| Compound | Symmetry | Functional | Result |
|---|---|---|---|
| C10H15NO2S | P2_1, No. 4 | r²SCAN+rVV10 | mean Bader charge (C) 0.01 e; mean Bader charge (H) 0.11 e; mean Bader charge (O) -1.29 e; mean Bader charge (N) -1.61 e; mean Bader charge (S) 2.35 e |
| Ir2GeSi | P2_1/m, No. 11 | DFT-r2SCAN | mean Bader charge (Ir) -1.00 e; mean Bader charge (Ge) 0.56 e; mean Bader charge (Si) 1.45 e |
| Ba2ScAg3Bi4 | P-4m2 | r²SCAN+rVV10 | mean Bader charge (Ba) 1.29 e; mean Bader charge (Sc) 1.41 e; mean Bader charge (Ag) -0.34 e; mean Bader charge (Bi) -0.74 e |
| AlSn4 | P2/c, No. 13 | DFT-r2SCAN | mean Bader charge (Al) 0.69 e; mean Bader charge (Sn) -0.17 e |
| Sc3AuCN | P-3m1, No. 164 | DFT-r2SCAN | mean Bader charge (Sc) 1.71 e; mean Bader charge (Au) -1.08 e; mean Bader charge (C) -2.09 e; mean Bader charge (N) -1.96 e |
| V5CP2 | Pbam, No. 55 | DFT-r2SCAN | mean Bader charge (V) 1.03 e; mean Bader charge (C) -1.80 e; mean Bader charge (P) -1.66 e |
| LiGaSiO4 | Pna2_1, No. 33 | DFT-r2SCAN | mean Bader charge (Li) 0.91 e; mean Bader charge (Ga) 1.99 e; mean Bader charge (Si) 3.32 e; mean Bader charge (O) -1.55 e |
| CaLaPd2 | Fm-3m | DFT-r2SCAN | mean Bader charge (Ca) 1.32 e; mean Bader charge (La) 1.43 e; mean Bader charge (Pd) -1.38 e |
| ZrAsSe | P4/nmm | DFT-r2SCAN | mean Bader charge (Zr) 1.81 e; mean Bader charge (As) -0.69 e; mean Bader charge (Se) -1.12 e |
| BaRu2Si2 | Fddd | DFT-r2SCAN | mean Bader charge (Ba) 1.32 e; mean Bader charge (Ru) -1.12 e; mean Bader charge (Si) 0.46 e |
| BaAg3F6 | Cmmm, No. 65 | DFT-r2SCAN | mean Bader charge (Ag) 0.92 e; mean Bader charge (Ba) 1.73 e; mean Bader charge (F) -0.75 e |
| skutterudite CeOs4P12 | - | DFT-r2SCAN | mean Bader charge (Ce) 1.73 e; mean Bader charge (Os) 0.03 e; mean Bader charge (P) -0.15 e |